Computed values

Task: estimate the r2SCAN+rVV10 shifted to the HSE06 gap result for Tl2PrPmSe4 (P2/m).
Answer: n∞ 2.73, ion-clamped dielectric constant 7.46, n at 589 nm 3.00, birefringence Δn at long wavelengths 0.037, birefringence at a wavelength of 589 nm 0.048 and photon energy at which the direct absorption coefficient reaches 1 μm⁻¹ 2.63 eV